Calculations on adsorbed NH on Ir(100) with rev-vdW-DF2 yield a shortest N–Ir bond length between adsorbate and surface of 2.18 angstrom and a d_N–H of the adsorbed species of 1.03 angstrom.